DFT results

r2SCAN run on monoclinic Ti₅Ru₈Al₃ [P2/m], neutral missing titanium atom (next to 8 Ru), cell size N_atoms = 32 finished: density of states within about 0.4 eV of the Fermi level = 0.630 states/eV per atom
r²SCAN+rVV10 run on trigonal Fe₂Si₃ [P3̄m1] finished: density of states within about 0.4 eV of the Fermi level = 0.591 states/eV per atom
PBEsol run on rhombohedral Pb₂ZrNbO₆ [R3m], substitutional indium impurity at the lead site (site 1 of 2), 1/8 substitution finished: density of states within about 0.4 eV of the Fermi level = 0.303 states/eV per atom
TM run on monoclinic CaMg₈Cu₄ [C2/m], neutral missing magnesium atom (12-fold site), cell size N_atoms = 26 finished: density of states within about 0.4 eV of the Fermi level = 0.433 states/eV per atom
PBEsol run on tetragonal ScHf₄N₄ [I4/m], neutral missing nitrogen atom, cell size N_atoms = 36 finished: density of states within about 0.4 eV of the Fermi level = 0.376 states/eV per atom
r2SCAN run on orthorhombic Ti₃MoSi₄ [Cmc2₁], neutral antisite titanium on the molybdenum sublattice, cell size N_atoms = 32 finished: density of states within about 0.4 eV of the Fermi level = 0.510 states/eV per atom
PBEsol run on hexagonal Cu₃In [P6₃/mmc], substitutional mercury impurity at the indium site, 1/6 substitution finished: density of states within about 0.4 eV of the Fermi level = 0.318 states/eV per atom
r2SCAN run on trigonal RuCoNiAl₃ [P3m1] finished: density of states within about 0.4 eV of the Fermi level = 0.414 states/eV per atom
vdW-DF2 run on trigonal V₂SnO₆ [P3̄1m], neutral lithium interstitial, cell size N_atoms = 27 finished: density of states within about 0.4 eV of the Fermi level = 0.509 states/eV per atom, spin polarisation near the Fermi level = 78.82 %, net spin moment of the cell = 6.84 μB, largest spin moment on one atom = 1.042 μB
r²SCAN+D3(BJ)-ATM run on Sr3Si5 [P31m], As substituting for Si (8-fold site), 1 in 15 finished: density of states within about 0.4 eV of the Fermi level = 0.318 states/eV per atom
r²SCAN-L run on L21 MnCo₂Ge, substitutional palladium impurity at the germanium site, 1/8 substitution finished: density of states within about 0.4 eV of the Fermi level = 0.511 states/eV per atom, spin polarisation near the Fermi level = 39.89 %, net spin moment of the cell = 37.84 μB, largest spin moment on one atom = 3.111 μB
r2SCAN run on orthorhombic Cu₄ZnAl₃ [Pmma], neutral antisite zinc on the copper sublattice (site 2 of 2), cell size N_atoms = 32 finished: density of states within about 0.4 eV of the Fermi level = 0.191 states/eV per atom
PBEsol run on Rh2ZnSn4 [R-3m] finished: density of states within about 0.4 eV of the Fermi level = 0.439 states/eV per atom
LDA run on Zr5Te6 [P-3m1], Cl substituting for Te (site 1 of 3), 1 in 18 finished: density of states within about 0.4 eV of the Fermi level = 0.641 states/eV per atom
MS-PBEl run on rhombohedral Mg₂Ni₃B [R3̄m] finished: density of states within about 0.4 eV of the Fermi level = 0.432 states/eV per atom
HISS run on trigonal Cu₈In₃Sn [P3m1], neutral missing indium atom (next to 12 Cu, 1 In and 3 Sn), cell size N_atoms = 36 finished: density of states within about 0.4 eV of the Fermi level = 0.210 states/eV per atom